Simulation summary

Mg(OH)F [No. 62] was studied in r2SCAN+rVV10, where its calculated electronic band gap equals 5.72 eV.

MgBe2Te3 [No. 36] was studied in DFT-HSE06, where its calculated electronic band gap equals 3.15 eV.

Within DFT-HSE06, Al5O6(BO3) [Cmc21] is found to have a calculated electronic band gap of 6.79 eV.

Within DFT-HSE06, Cu2SnSe2S [No. 36] is found to have a calculated electronic band gap of 0.44 eV.